{"compound": "an O vacancy with added F near the interface of monoclinic HfO2(001) on amorphous SiO2", "system": "0.2 Å into the monoclinic HfO2 from interface 1", "method": "TASK", "remark": "one site in one model; a metastable level in HSE06; the defect moves or rebonds away from this site; includes a wider rearrangement of the stack; its depth differs with its charge; the same calculation in HSE06 missed its lab check", "thermodynamic transition level ε(+1/0) referenced to the valence band maximum of monoclinic HfO2 [eV]": 4.20, "thermodynamic transition level ε(0/-1) referenced to the valence band maximum of monoclinic HfO2 [eV]": 4.30}
{"compound": "O vacancy with added 2 H near the interface of HfO2/SiO2 on Si(001) (model 2)", "system": "top interface SiO2/Si(001), no. 1, 0.0 Å on the Si side", "method": "hybrid DFT (HSE06)", "remark": "one site in one model; not checked against measurements", "binding energy of 2 H relative to free atoms (positive = bound), in charge state 0 before and after [eV]": 4.74, "E_bind (positive = bound) referenced to 2 H atoms in vacuum, E_F = E_V of Si [eV]": 4.74, "E_b relative to 2 isolated H atoms (E_b > 0 if bound), E_F at midgap of Si [eV]": 4.74, "binding energy relative to 2 free H atoms (positive if bound), Fermi level at the CBM of Si [eV]": 4.74}